Simulation summary

DFT-LDA run on trigonal Hf2ZrS5Se (space group P3m1, #156), point defect I_Se, 1-in-4 replacement (remark: doubtful) finished: total spin magnetic moment of the cell = 0.002 μ_B, maximum spin magnetic moment on a single atom = 0.000 μ_B